First-principles data

TaRuRhAl [F-43m] was studied in DFT-r2SCAN, where its formation energy equals -0.75 eV atom⁻¹. Within DFT-r2SCAN, Nb2Ni2Pt [P4/mbm] is found to have a formation energy of -0.40 eV atom⁻¹. Ag2ZrS3 [Cc] was studied in DFT-r2SCAN, where its formation energy equals -0.90 eV atom⁻¹. Rb3NaSc2Cl9 [P-3m1] was studied in r2SCAN+rVV10, where its formation energy equals -2.37 eV atom⁻¹. Within r2SCAN+U, YRhNpO6 [P-31c] is found to have a formation energy of -2.72 eV atom⁻¹. Within DFT-r2SCAN, CaRh3ZnSi [P-6m2] is found to have a formation energy of -0.69 eV atom⁻¹. Within DFT-r2SCAN, Mg5CuZn [P4/mmm] is found to have a formation energy of -0.01 eV atom⁻¹. In3Se [Imm2] was studied in r2SCAN+rVV10, where its formation energy equals -0.24 eV atom⁻¹. Within DFT-r2SCAN, Y2Pt4GaSn3 [P-4m2] is found to have a formation energy of -0.87 eV atom⁻¹. Within DFT-r2SCAN, Sc4Rh2Ga [R-3m] is found to have a formation energy of -0.76 eV atom⁻¹. Within DFT-r2SCAN, Eu2GeMoO8 [I-4] is found to have a formation energy of -2.60 eV atom⁻¹. PaGeV2O8 [Cmm2] was studied in r2SCAN+U, where its formation energy equals -2.68 eV atom⁻¹.